Simulation summary

* bixbyite In2O3 (space group Ia-3), interstitial O, net spin 0 μB at charge +2 and 1 μB at charge +1, in a metastable form at charge +2: HSE06 transition level above valence band (+2/+1) 0.62 eV, transition level below conduction band (+2/+1) 1.99 eV
* the reaction 2 AlH3(N(CH3)3)(g) + MoO2F2(g) → Mo(s) + 2 AlF(g) + 4/3 N(CH3)3(g) + 2 CO(g) + 6 H2(g) + 1/3 N2(g): rev-vdW-DF2 (remark: this method missed its lab check, putting depositions too far uphill) electronic reaction energy 4.89 eV, reaction free energy with each gas at 1 bar (200 °C) -1.51 eV, reaction free energy with each gas at 1 bar (300 °C) -2.65 eV, reaction free energy with each gas at 1 bar (400 °C) -3.80 eV